{"compound": "ZnNaPO4", "space_group": "P21/c, no. 14", "system": "F_O defect, site 4e at 0.42 0.17 0.07, in the growth that favours it most", "method": "r²SCAN with HSE06 band edges", "formation energy for E_F in the middle of the band gap [eV]": 0.67}
{"compound": "Ba3Sc4O9", "space_group": "R-3m", "system": "Sc vacancy, site 6c at 0 0 0.28, in the growth that favours it most", "method": "r²SCAN with HSE06 band edges", "remark": "further charges may be stable", "formation energy for E_F in the middle of the band gap [eV]": 1.14}
{"compound": "Mg3CaSiN4", "space_group": "I41/a, no. 88", "system": "Si_Mg defect, site 16f at 0.03 0.09 0.56, in the growth that favours it most", "method": "r²SCAN with HSE06 band edges", "remark": "further charges may be stable", "formation energy for E_F in the middle of the band gap [eV]": 0.25}
{"compound": "Ag2MgGeO4", "space_group": "I-4", "system": "Nd on Ag's site, site 2c at 0 0.5 0.25, in equilibrium with the phases into which the crystal would decompose", "method": "r²SCAN with HSE06 band edges", "remark": "further charges may be stable", "formation energy for E_F in the middle of the band gap [eV]": 1.28}
{"compound": "PdTiO4", "space_group": "I41md", "system": "Cl on O's site, site 8b at 0 0.31 0.99, in equilibrium with the phases into which the crystal would decompose", "method": "r²SCAN with HSE06 band edges", "remark": "further charges may be stable", "formation energy for E_F in the middle of the band gap [eV]": 2.64}
{"compound": "In2BiSe4", "space_group": "P4/nnc, no. 126", "system": "H_i defect, in the growth that favours it most", "method": "r²SCAN+rVV10 with HSE06 band edges", "formation energy for E_F in the middle of the band gap [eV]": 1.53}
{"compound": "ordered W0.5Mo0.5Se2", "space_group": "Cmm2, no. 35", "system": "H_i defect, in the growth that favours it most", "method": "r²SCAN+rVV10 with HSE06 band edges", "remark": "further charges may be stable", "formation energy for E_F in the middle of the band gap [eV]": 1.59}
{"compound": "CaAs", "space_group": "P-62m, no. 189", "system": "Ge_As defect, site 4h at 1/3 2/3 0.22, in the growth that favours it most", "method": "r²SCAN+rVV10 with HSE06 band edges", "remark": "further charges may be stable", "formation energy for E_F in the middle of the band gap [eV]": 1.29}
{"compound": "zinc-blende GaAs", "space_group": "F-43m, no. 216", "system": "Si_Ga defect, in the growth that favours it most", "method": "r²SCAN with HSE06 band edges", "remark": "further charges may be stable", "formation energy for E_F in the middle of the band gap [eV]": 0.40}
{"compound": "Ga2TeS2", "space_group": "Cc", "system": "Ga vacancy, site 4a at 0 0.07 0, in the growth that favours it most", "method": "r²SCAN+rVV10 with HSE06 band edges", "remark": "further charges may be stable", "formation energy for E_F in the middle of the band gap [eV]": 1.88}
{"compound": "Al4CaO7", "space_group": "C2/c, no. 15", "system": "Al_i defect, in the growth that favours it most", "method": "r²SCAN with HSE06 band edges", "remark": "further charges may be stable", "formation energy for E_F in the middle of the band gap [eV]": 0.01}
{"compound": "chalcopyrite GaAgSe2", "system": "Co_Ga defect, in the growth that favours it most", "method": "r²SCAN with HSE06 band edges", "formation energy for E_F in the middle of the band gap [eV]": 0.30}
{"compound": "2H-AlAgO2", "system": "V_O defect, in equilibrium with the phases into which the crystal would decompose", "method": "r²SCAN with HSE06 band edges", "remark": "further charges may be stable", "formation energy for E_F in the middle of the band gap [eV]": 3.90}
{"compound": "CaB4S7", "space_group": "Pmn21, no. 31", "system": "V_S defect, site 4b at 0.12 0.33 0.47, in the growth that favours it most", "method": "r²SCAN with HSE06 band edges", "remark": "further charges may be stable", "formation energy for E_F in the middle of the band gap [eV]": 2.43}
{"compound": "CdYCsSe3", "space_group": "Cmcm, no. 63", "system": "Ba_Cs defect, in the growth that favours it most", "method": "r²SCAN+rVV10 with HSE06 band edges", "remark": "further charges may be stable", "formation energy for E_F in the middle of the band gap [eV]": 0.80}
{"compound": "Al4Sb3As", "space_group": "P-43m", "system": "As on Sb's site, in the growth that favours it most", "method": "r²SCAN+rVV10 with HSE06 band edges", "formation energy for E_F in the middle of the band gap [eV]": 0.04}